Simulation summary

Q: What does r2SCAN+rVV10 give for initially bare Si(111), with adatoms and rest atoms (2×2), after adsorbing 0.7 HCl per nm² (1.53 nm² cell) (remark: a rebuilt layer, which a real surface needn't reach)?
A: The mean net atomic charge (Bader) of added H with 1 Si neighbors is -0.66 e and the mean H-Si bond length for added H bonded to 1 Si is 1.494 angstrom.

Q: What does r2SCAN+rVV10 give for C54-type TiSi2(001), clean and reconstructed, after I adsorption at 0.6 nm⁻² (1.57 nm² cell)?
A: The mean net atomic charge (Bader) of added I with 2 Ti neighbors is -0.57 e and the mean I-Ti bond length for added I bonded to 2 Ti is 2.900 angstrom.

Q: What does r2SCAN+rVV10 give for GaN(10-10) with one F on each top Ga and one H on each top N, after 2.0 N per nm² are each replaced by 3 F (0.99 nm² cell) (remark: a rebuilt layer, which a real surface needn't reach)?
A: The mean net atomic charge (Bader) of added F with 2 Ga neighbors is -0.77 e and the mean F-Ga bond length for added F bonded to 2 Ga is 1.953 angstrom.

Q: What does r2SCAN+rVV10 give for a hydroxylated tetragonal SrTiO3(001) surface with SrO termination in reconstructed form, carrying OH that bridge two Sr and lattice OH, after 6.6 OH per nm² were exchanged for Cl (1.21 nm² cell) (remark: a rebuilt layer, which a real surface needn't reach)?
A: The mean net atomic charge (Bader) of added Cl with 2 Sr neighbors is -0.81 e and the mean Cl-Sr bond length for added Cl bonded to 2 Sr is 2.813 angstrom.